Calculated properties

- mono-H-terminated Si(100)-(2×1) (one H bonded to each dimer atom), etch step (*Si)2Si(OH)2 + H2O(g) → (*Si)Si(OH)3 + *SiH (H2O breaking the Si-Si back bond; once the site has reacted with 1 H2O), lateral cell area of 1.18 nm²: r2SCAN+rVV10 length of the new Si-O bond in the product 1.64 Å, length of the new Si-H bond in the product 1.49 Å